According to r2SCAN (VASP), oxygen adsorbed on a single atomic layer of rhodium on iridium (111) after a dose of 1000 langmuir of O₂ at 250 kelvin has an E_ads of the last O atoms of -1.69 eV and an adsorption energy averaged over all adsorbed O atoms of -1.89 eV.
At the the mean of r2SCAN and BEEF-vdW level, O/Os(0001) after exposure to 100 L of O₂ at 300 K shows an E_ads of the last O atoms of -1.77 eV and an adsorption energy averaged over all adsorbed O atoms of -2.19 eV.